First-principles data

DFT-PBEsol predicts that a (010)-oriented ordered Sn0.25Si0.75 surface (Fmm2, No. 42) (14.5 Å film, hydrogen-capped) has an electron affinity of 3.92 eV. DFT-PBEsol predicts that the neutral Al self-interstitial (Al_i) in Al5GaP6 (Pm, No. 6) (24-atom cell) has a largest shift of a host atom of 0.185 Å.